Computed values

Formula; Symmetry; Theory; Remark; Mixing energy relative to Ba₂In₅Al₃ and Ba₂In₅Ga₃ in the P-4m2 structure [meV per atom]
tetragonal Ba₂In₅Al₂Ga; P-4m2, no. 115; WC; doubtful: it includes the strain energy of another functional's geometry; -4.160